r2SCAN+rVV10 shifted to the HSE06 gap run on K4IBr2Cl (space group #74) finished: long-wavelength refractive index = 1.63, high-frequency dielectric constant = 2.66, index of refraction n for 589 nm light = 1.66, double refraction at long wavelengths = 0.001, Δn at 589 nm = 0.002, Abbe coefficient = 35
r2SCAN+rVV10 shifted to the HSE06 gap run on CsMnCmSe3 (space group Cmcm) finished: long-wavelength refractive index = 2.29, high-frequency dielectric constant = 5.27, index of refraction n for 589 nm light = 2.44, double refraction at long wavelengths = 0.189, Δn at 589 nm = 0.270, Abbe coefficient = 10
r2SCAN+rVV10 shifted to the HSE06 gap run on HfTl2Br2Cl4 (space group #12) finished: long-wavelength refractive index = 2.04, high-frequency dielectric constant = 4.14, index of refraction n for 589 nm light = 2.10, double refraction at long wavelengths = 0.014, Δn at 589 nm = 0.016, Abbe coefficient = 23
r2SCAN+rVV10 shifted to the HSE06 gap run on NH4CuPO4·H2O (space group #31) finished: long-wavelength refractive index = 1.64, high-frequency dielectric constant = 2.68, index of refraction n for 589 nm light = 1.67, double refraction at long wavelengths = 0.064, Δn at 589 nm = 0.106, Abbe coefficient = 19
r2SCAN+rVV10 shifted to the HSE06 gap run on potassium silver neptunium bromide KAgNpBr6 (space group #163) finished: long-wavelength refractive index = 1.87, high-frequency dielectric constant = 3.49, index of refraction n for 589 nm light = 1.96, double refraction at long wavelengths = 0.031, Δn at 589 nm = 0.059, lowest photon energy with direct absorption coefficient α_dir ≥ 1 μm⁻¹ = 2.44 eV
r2SCAN shifted to the HSE06 gap run on barium lutetium sulfide BaLu2S4 (space group #62) finished: long-wavelength refractive index = 2.35, high-frequency dielectric constant = 5.52, index of refraction n for 589 nm light = 2.46, double refraction at long wavelengths = 0.047, Δn at 589 nm = 0.060, lowest photon energy with direct absorption coefficient α_dir ≥ 1 μm⁻¹ = 3.49 eV
r2SCAN shifted to the HSE06 gap run on radium cerium silver sulfide Ra2CeAg5S6 (space group #12) finished: long-wavelength refractive index = 2.36, high-frequency dielectric constant = 5.55, index of refraction n for 589 nm light = 2.46, double refraction at long wavelengths = 0.074, Δn at 589 nm = 0.079, lowest photon energy with direct absorption coefficient α_dir ≥ 1 μm⁻¹ = 3.31 eV
r2SCAN shifted to the HSE06 gap run on Pb2CO3F2 (space group #60) finished: long-wavelength refractive index = 1.92, high-frequency dielectric constant = 3.67, index of refraction n for 589 nm light = 1.96, double refraction at long wavelengths = 0.106, Δn at 589 nm = 0.114, Abbe coefficient = 33